[HSE06] TiRuIrAl (F4̄3m, No. 216): unit cell dimension a = 6.037 Å, crystal density = 11.11 g/cm³, average distance from each atom to its closest neighbor = 2.614 Å
[HSE06] ordered Al₀.₅In₀.₅P₀.₂₅As₀.₂₅Sb₀.₅ (Cm, No. 8), ε_[100] = -1.5%, uniaxial: V/N = 27.7 A^3/atom